* Ba2ZrVS6 (Fm-3m): r²SCAN intensity reflection coefficient at 450 nm 33 %, intensity reflection coefficient at 550 nm 31 %, intensity reflection coefficient at 633 nm 29 %, intensity reflection coefficient at 650 nm 29 %
* Ba7Ru4O15Cl2 (R-3m): r²SCAN intensity reflection coefficient at 450 nm 16 %, intensity reflection coefficient at 550 nm 14 %, intensity reflection coefficient at 633 nm 11 %, intensity reflection coefficient at 650 nm 11 %
* La2Ni5Ir5 (Pmmm): r²SCAN intensity reflection coefficient at 450 nm 63 %, intensity reflection coefficient at 550 nm 65 %, intensity reflection coefficient at 633 nm 66 %, intensity reflection coefficient at 650 nm 66 %
* TiPd3In2 (P4/mmm): r²SCAN intensity reflection coefficient at 450 nm 45 %, intensity reflection coefficient at 550 nm 53 %, intensity reflection coefficient at 633 nm 60 %, intensity reflection coefficient at 650 nm 61 %
* CaYS2 (P4/mmm): r²SCAN intensity reflection coefficient at 450 nm 3 %, intensity reflection coefficient at 550 nm 17 %, intensity reflection coefficient at 633 nm 55 %, intensity reflection coefficient at 650 nm 60 %
* CrV2O6 (P42/mnm): r2SCAN+U intensity reflection coefficient at 450 nm 21 %, intensity reflection coefficient at 550 nm 21 %, intensity reflection coefficient at 633 nm 24 %, intensity reflection coefficient at 650 nm 23 %
* LaCu5Si3 (Cmcm): r²SCAN intensity reflection coefficient at 450 nm 50 %, intensity reflection coefficient at 550 nm 56 %, intensity reflection coefficient at 633 nm 54 %, intensity reflection coefficient at 650 nm 55 %
* Nb2Pt9Ag (P4/mmm): r²SCAN intensity reflection coefficient at 450 nm 62 %, intensity reflection coefficient at 550 nm 63 %, intensity reflection coefficient at 633 nm 62 %, intensity reflection coefficient at 650 nm 63 %
* Nb3B2S (P63/mmc): r²SCAN intensity reflection coefficient at 450 nm 47 %, intensity reflection coefficient at 550 nm 50 %, intensity reflection coefficient at 633 nm 52 %, intensity reflection coefficient at 650 nm 53 %
* HfZrSi (P-62m): r²SCAN intensity reflection coefficient at 450 nm 40 %, intensity reflection coefficient at 550 nm 61 %, intensity reflection coefficient at 633 nm 61 %, intensity reflection coefficient at 650 nm 60 %
* Hf5Ge2Si2 (Cmce): r²SCAN intensity reflection coefficient at 450 nm 45 %, intensity reflection coefficient at 550 nm 47 %, intensity reflection coefficient at 633 nm 48 %, intensity reflection coefficient at 650 nm 49 %
* YHfP2 (R-3m): r²SCAN intensity reflection coefficient at 450 nm 38 %, intensity reflection coefficient at 550 nm 31 %, intensity reflection coefficient at 633 nm 28 %, intensity reflection coefficient at 650 nm 28 %
* VNi6Ge (P4/mmm): r²SCAN intensity reflection coefficient at 450 nm 63 %, intensity reflection coefficient at 550 nm 68 %, intensity reflection coefficient at 633 nm 68 %, intensity reflection coefficient at 650 nm 68 %
* La5Rh2Au5 (C2/m): r²SCAN intensity reflection coefficient at 450 nm 48 %, intensity reflection coefficient at 550 nm 51 %, intensity reflection coefficient at 633 nm 51 %, intensity reflection coefficient at 650 nm 51 %
* BaCu2In (R-3m): r²SCAN intensity reflection coefficient at 450 nm 35 %, intensity reflection coefficient at 550 nm 55 %, intensity reflection coefficient at 633 nm 65 %, intensity reflection coefficient at 650 nm 65 %
* Sr2Mg12Ag5 (R-3m): r²SCAN intensity reflection coefficient at 450 nm 71 %, intensity reflection coefficient at 550 nm 72 %, intensity reflection coefficient at 633 nm 72 %, intensity reflection coefficient at 650 nm 72 %